Simulation summary

crystal	symmetry	case	functional	surface energy γ [J/m2]
PdIn14Ge6S28	P-1	(001) surface	r2SCAN	0.22